When Lu2Ni12P7 (P-6) is calculated with r²SCAN, the states at the Fermi level per eV per atom of its element (Lu 5d) is 0.39, the states at the Fermi level per eV per atom of its element (Lu 4f) is 0.003, the states at the Fermi level per eV per atom of its element (Ni 3d) is 0.55 and the states at the Fermi level per eV per atom of its element (P 3p) is 0.28.